First-principles data

1. monoclinic Ga2O3, Ga vacancy (V_Ga), charge +1, spin 1, on the Ga site with 4 O at a mean 1.84 Å, about C1 symmetry, nucleus: O with 1 O at 1.31 Å and 1 Ga at 2.17 Å, 6.56 Å from the atom with the most spin: HSE06 (remark: a lower, rearranged state exists; the state is in doubt) a_iso(¹⁷O) -26.0 MHz, uniaxial hyperfine constant b of the oxygen-17 nucleus (A∥ = a + 2b) -50.2 MHz, ¹⁷O NQCC 15.9 MHz, ηQ 0.80, Voronoi atomic spin population ρ 0.581 electrons, s contribution to the site's PAW-sphere spin magnetisation 0.010 electrons
2. Σ79 (10 7 3)[-111] symmetric tilt grain boundary in bcc W: r²SCAN (remark: not checked against measurements) W_sep 4.84 J m⁻²
3. wz-Al0.67Sc0.33N with O impurities on 12.5% of anion lattice sites, compensated by vacancies on 4.17% of cation lattice sites, stress-free, one quasi-random Al30Sc16N42O6 cell, single domain: r²SCAN+rVV10 (remark: not checked against measurements) elastic stiffness coefficient c11 (Voigt notation) 279 GPa, elastic stiffness coefficient c12 (Voigt notation) 140 GPa, elastic stiffness coefficient c13 (Voigt notation) 117 GPa, elastic stiffness coefficient c33 (Voigt notation) 187 GPa, elastic stiffness coefficient c44 (Voigt notation) 95 GPa
4. amorphous InGaZnO4 capped with amorphous Al2O3, O vacancy (charge +2; 2.0 Å into the amorphous Al2O3 from the interface; nearest its centre are In at 2.5 Å, Al at 2.5 Å and O at 2.5 Å) in a stack: PBEsol on HSE06 geometries (remark: atoms' shifts narrowly missed their lab check; one small model of the interface; includes a wider rearrangement of the stack) defect-induced O 1s BE shift without final-state effects (one atom 3.1 Å from the defect center, maximum signed value of the 3 site types there) 0.58 eV, initial-state shift in the 2p binding energy of one aluminum atom caused by the defect centered 3.1 Å away 0.60 eV, initial-state shift in the 2p binding energy of one gallium atom caused by the defect centered 3.4 Å away 0.26 eV, initial-state shift in the 2p binding energy of one aluminum atom caused by the defect centered 3.4 Å away 0.40 eV, initial-state shift in the 2p binding energy of one aluminum atom caused by the defect centered 3.8 Å away 0.77 eV